Computed values

Task: estimate the r2SCAN+rVV10 result for tetragonal (P42/nmc) Hf0.5Zr0.5O2 with Al on 6.25% of the cation sites and compensating vacancies on 1.56% of the O sites (clamped to the polar phase's (111) plane at -2% biaxial strain, in its own lowest orientation, one quasi-random Hf15Zr15Al2O63 cell) (remark: the tetragonal cell is distorted, and is tetragonal only on average).
Answer: effective coordination number of oxygen 3.1 and mean bond length around O 2.108 Å

Task: estimate the r2SCAN+rVV10 result for Si:Hf0.5Zr0.5O2 in the antipolar Pbca phase, 6.25 cation% Si (clamped to the polar phase's (111) plane at +2% biaxial strain, in its own lowest orientation, one quasi-random Hf15Zr15Si2O64 cell).
Answer: effective coordination number of oxygen 3.1 and mean bond length around O 2.098 Å

Q: What does r2SCAN+rVV10 give for gadolinium-doped Hf0.5Zr0.5O2, monoclinic P21/c polymorph, 6.25% cation-site substitution, 1.56% of O sites vacant as compensation (clamped to the polar phase's (001) plane at +1% biaxial strain, in its own lowest orientation, one quasi-random Hf15Zr15Gd2O63 cell)?
A: The effective coordination number of oxygen is 3.4 and the mean bond length around O is 2.144 Å.

Task: estimate the r2SCAN+rVV10 result for polar orthorhombic (Pca21) Hf0.5Zr0.5O2 with Ge on 6.25% of the cation sites ((001) film at 0% biaxial strain, one quasi-random Hf15Zr15Ge2O64 cell).
Answer: effective coordination number of oxygen 3.2 and mean bond length around O 2.110 Å

Task: estimate the r2SCAN+rVV10 result for calcium-doped Hf0.5Zr0.5O2, monoclinic P21/c polymorph, 3.12% cation-site substitution, 1.56% of O sites vacant as compensation (clamped to the polar phase's (001) plane at -1% biaxial strain, in its own lowest orientation, one quasi-random Zr16Hf15CaO63 cell).
Answer: effective coordination number of oxygen 3.4 and mean bond length around O 2.124 Å